DFT results

Pt₂Al₃ (P3̄m1), interstitial O (Oᵢ), displacing one Pt atom from its lattice site
functional: PBEsol
remark: not checked against measurements; a lower pair with a displaced host atom isn't counted
formation energy relative to that of O's most stable site (extreme Pt-rich limit, where a native defect costs no energy): 0.00 eV
formation energy relative to that of O's most stable site (extreme Al-rich limit, where a native defect costs no energy): 1.64 eV
formation energy relative to that of O's most stable site (chemical potentials midway between their two extremes): 0.51 eV

AuAl (P21/m), interstitial O next to a vacancy of Al, vacancy on the 2e Al site whose nearest neighbor is Au at 2.59 Å, cell with β = 92°
functional: RPBE
remark: not checked against measurements; a lower pair with a displaced host atom isn't counted; only metastable, as the same atoms are lower as a pair
formation energy relative to that of O's most stable site (extreme Au-rich limit, where a native defect costs no energy): 1.01 eV
formation energy relative to that of O's most stable site (extreme Al-rich limit, where a native defect costs no energy): 2.73 eV
formation energy relative to that of O's most stable site (chemical potentials midway between their two extremes): 1.87 eV

Al6Re (Cmcm), interstitial O next to a vacancy of Al, vacancy on the 8f Al site
functional: r2SCAN
remark: not checked against measurements; only metastable, as the same atoms are lower as a pair
formation energy relative to that of O's most stable site (extreme Al-rich limit, where a native defect costs no energy): 1.60 eV
formation energy relative to that of O's most stable site (extreme Re-rich limit, where a native defect costs no energy): 1.15 eV
formation energy relative to that of O's most stable site (chemical potentials midway between their two extremes): 1.37 eV

Ru (P6₃/mmc), substitutional O (O_Ru) in the off-centre configuration
functional: PBEsol
remark: not checked against measurements
formation energy relative to that of O's most stable site: 0.32 eV